We ran PBEsol on HSE06 geometries on a bromine dopant on an oxygen site (BrO) in monoclinic hafnium oxide (P21/c, #14) (charge +2, spin 1/2, on the O site with 3 Hf at a mean 2.08 Å, about C1 symmetry, nucleus: Hf with 7 O at 2.06 to 2.31 Å and 1 Br at 2.86 Å, 2.17 Å from the atom with the most spin) (remark: this charge is never the stable one; the isotropic part lacks core polarization) and found that its isotropic ¹⁷⁷Hf hyperfine coupling a is -8.39 MHz and its axial ¹⁷⁷Hf hyperfine coupling b (A∥ = a + 2b) is -0.26 MHz.
When the complex formed by a gallium dopant on a hafnium site and a lanthanum dopant on a zirconium site (GaHf–LaZr) in HZO (Pc, #7) (polar orthorhombic phase, Hf and Zr in alternate (001) planes, charge -1, spin 1/2, about C1 symmetry, nucleus: Hf with 7 O at 2.02 to 2.31 Å, 2.12 Å from the atom with the most spin) is calculated with PBEsol on HSE06 geometries (remark: this charge is never the stable one; the isotropic part lacks core polarization), the isotropic ¹⁷⁷Hf hyperfine coupling a is -6.27 MHz and the axial ¹⁷⁷Hf hyperfine coupling b (A∥ = a + 2b) is 1.30 MHz.